crystal  case  theory  remark  log10 γ (reaction probability per gas-phase collision with the surface, no blocking by the layer, 300 °C)
reaction Mo(PhEt)2* → Mo(cyclo[C(CHCH3)CHCHCHCHCH])(PhEt)* + H* on Mo(110) precovered with 1.1 PhEt per nm²  1.75 nm² cell, PhEt: ethylbenzene  harmonic transition-state theory on optB88-vdW//rev-vdW-DF2  the same calculation in rev-vdW-DF2 missed its lab check on clean surfaces' barriers; any barrier to entering the layer is left out; may be too fast, as any rise to the separated fragments isn't counted  0.0